With r2SCAN, we obtain for La3NdSi4O5N6 in #198 (remark: 4f moments left out) a magnetic moment per atom of 0.00 μ_B/atom.
Calculations on CaCu5-type ThNi<sub>5</sub> with r2SCAN yield a magnetic moment per atom of 0.23 μ_B/atom.